When orthorhombic Ba₂HgAs₂ (#72) (temperature: 300) is calculated with Boltzmann equation in PET-MAD, on a structure that the potential relaxed and DFT didn't, the share of the lattice thermal conductivity that is tunnelling between modes at 300 K by the Boltzmann equation in a learned potential is 20 %, the share of the heat-carrying phonons' scattering that is by four-phonon collisions at 300 K by the Boltzmann equation in a learned potential is 10 % and the free path beyond which half of the heat is carried at 300 K by the Boltzmann equation in a learned potential is 12.2 nm.
When orthorhombic KAlSiS₄ (#23) (temperature: 300) is calculated with Boltzmann equation in PET-MAD, on a structure that the potential relaxed and DFT didn't, the share of the lattice thermal conductivity that is tunnelling between modes at 300 K by the Boltzmann equation in a learned potential is 5 %, the share of the heat-carrying phonons' scattering that is by four-phonon collisions at 300 K by the Boltzmann equation in a learned potential is 17 % and the free path beyond which half of the heat is carried at 300 K by the Boltzmann equation in a learned potential is 9.3 nm.
When orthorhombic Lu₂UO₆ (#71) (temperature: 300) is calculated with Boltzmann equation in PET-OMat, on a structure that the potential relaxed and DFT didn't, the share of the lattice thermal conductivity that is tunnelling between modes at 300 K by the Boltzmann equation in a learned potential is 13 %, the share of the heat-carrying phonons' scattering that is by four-phonon collisions at 300 K by the Boltzmann equation in a learned potential is 6 % and the free path beyond which half of the heat is carried at 300 K by the Boltzmann equation in a learned potential is 15.0 nm.
We ran Boltzmann equation in PET-MAD, on a structure that the potential relaxed and DFT didn't on tetragonal HgPdF₄ (#140) (temperature: 300) and found that its share of the lattice thermal conductivity that is tunnelling between modes at 300 K by the Boltzmann equation in a learned potential is 16 %, its share of the heat-carrying phonons' scattering that is by four-phonon collisions at 300 K by the Boltzmann equation in a learned potential is 14 % and its free path beyond which half of the heat is carried at 300 K by the Boltzmann equation in a learned potential is 11.2 nm.